r2SCAN+rVV10 run on Pd₅Se₈ (palladium selenide) (F4̄3m, #216), (100) surface finished: surface energy per unit area = 0.6 J/m^2
r2SCAN+U+rVV10 run on Sr₂CuO₃ (strontium copper oxide) (Immm, #71), (001) surface finished: surface energy per unit area = 0.8 J/m^2
r²SCAN run on Zr₈ON₂ (C2/m, #12), (111) surface finished: surface energy per unit area = 1.9 J/m^2
r²SCAN run on Nb₃AlC (niobium aluminum carbide) (Cmcm, #63), (150) surface finished: surface energy per unit area = 2.5 J/m^2
r²SCAN run on intermetallic Sc₂OsCd (Fm3̄m, #225), (100) surface finished: surface energy per unit area = 1.4 J/m^2
r2SCAN+rVV10 run on VIn3Al8Sb12 (P1), (100) surface finished: surface energy per unit area = 0.8 J/m^2
r²SCAN run on Ra₄HfO₆ (radium hafnium oxide) (R3̄c, #167), (123̄2) surface finished: surface energy per unit area = 0.7 J/m^2
r²SCAN run on MgCdZn₂Te₄ (magnesium cadmium zinc telluride) (I4̄2m, #121), (102) surface finished: surface energy per unit area = 0.3 J/m^2
r2SCAN+rVV10 run on Fe₅Ge (iron germanide) (P3̄m1, #164), (112̄0) surface finished: surface energy per unit area = 2.3 J/m^2
r²SCAN run on ScSnO (scandium tin oxide) (P4/nmm, #129), (103) surface finished: surface energy per unit area = 0.9 J/m^2
r²SCAN run on Cd₂ZnSe₃ (cadmium zinc selenide) (Imm2, #44), (130) surface finished: surface energy per unit area = 0.5 J/m^2
r²SCAN run on SrPd₄Si₂ (strontium palladium silicide) (P4₂/mnm, #136), (201) surface finished: surface energy per unit area = 1.2 J/m^2
GGA-PBEsol run on Sn₅Se₇ (tin selenide) (C2/m, #12), (100) surface (remark: perhaps lowered by a distortion) finished: surface energy per unit area = 0.2 J/m^2
r²SCAN run on NaCu2S2 (P-3m1), (0001) surface finished: surface energy per unit area = 0.3 J/m^2
r2SCAN+rVV10 run on TlBrF (Pm, #6), (011) surface finished: surface energy per unit area = 0.3 J/m^2
r2SCAN+rVV10 run on Li₂InAlTe₄ (lithium indium aluminum telluride) (C2, #5), (210) surface finished: surface energy per unit area = 0.5 J/m^2
r²SCAN run on BeGeP2 (I-42d), (211) surface finished: surface energy per unit area = 1.2 J/m^2
r²SCAN run on Nb5Ge3 (I4/mcm), (112) surface finished: surface energy per unit area = 2.0 J/m^2
r²SCAN run on Ta₁₈PtGe₁₁ (tantalum platinum germanide) (C2, #5), (311̄) surface finished: surface energy per unit area = 1.9 J/m^2
r²SCAN run on Ca₃Pt₂Si₂ (calcium platinum silicide) (Pbcm, #57), (210) surface finished: surface energy per unit area = 1.0 J/m^2
r²SCAN run on Ca2PtO4 (Pbam), (120) surface finished: surface energy per unit area = 1.6 J/m^2
r²SCAN run on chalcopyrite NaPN₂ (I4̄2d, #122), (100) surface finished: surface energy per unit area = 1.8 J/m^2
r2SCAN+rVV10 run on La₂ZnO₄ (lanthanum zinc oxide) (Pnma, #62), (001) surface finished: surface energy per unit area = 1.1 J/m^2
r²SCAN run on Mo₂Si (molybdenum silicide) (I4/mcm, #140), (111) surface finished: surface energy per unit area = 2.6 J/m^2